## the aqueous cleavage of the Ge-H bond of Ge(GeH3)(OH)2-H (a cluster model of germanium) by OH⁻, 3 further explicit waters, etchant at 1 mol/L, associative path
LC-ωPBE-D3(BJ)/SMD//B3LYP-D4 results
remark: this method missed its lab check; ωB97M-V's barriers for Ge and SiGe are far above those from measured etch rates
Gibbs free energy barrier at 25 °C (largest rise from the reactants or any preceding minimum): 105.1 kJ/mol
log10 of the pseudo-first-order Eyring rate constant per bond in s⁻¹ at 25 °C and 1 mol/L etchant: -5.6